formula; space group; theory; result
CaMn2O4; Pbcm; r2SCAN+U; "gap slope with pressure -39.8 meV/GPa; theoretical gap slope with log volume 4.92 eV; theoretical least direct gap slope with log volume 4.92 eV; log moment slope with log volume 0.18; hydrostatic bulk modulus 124 GPa"
tetragonal LiCoAs; #129; r²SCAN; "mean Bader basin volume (Li) 3.6 Å³; mean Bader basin volume (Co) 12.6 Å³; mean Bader basin volume (As) 26.8 Å³"
K3VO3S; P21/m; r2SCAN + SOC; r2SCAN gap with the coupling 3.41 eV
hexagonal WMoTe₃Se; #187; r2SCAN+rVV10; "nearest neighbours (Mo–Se) 2.57 Å; nearest neighbours (Mo–Te) 2.71 Å; nearest neighbours (W–Te) 2.71 Å"
triclinic CuAuSn₃; #2; r²SCAN; "electrons per atom (filled shells, Cu 3d) 9.7; band centre from the Fermi level (filled shells, Cu 3d) -3.47 eV; electrons per atom (filled shells, Au 5d) 9.6; band centre from the Fermi level (filled shells, Au 5d) -4.92 eV; electrons per atom (filled shells, Sn 5s) 1.7; band centre from the Fermi level (filled shells, Sn 5s) -6.81 eV"
Ca2Rh4AlSi3; P-4m2; r²SCAN; "nearest neighbours (Rh–Si) 2.39 Å; nearest neighbours (Rh–Al) 2.46 Å; nearest neighbours (Ca–Rh) 3.13 Å"
tetragonal CaTeO₄ (calcium tellurate); #88; r²SCAN; "electron mass (in the ab plane) 0.48 m_e; electron mass (along c) 0.51 m_e"
C2H3ON5; P21/m; r2SCAN+rVV10; formation energy -0.2 eV/atom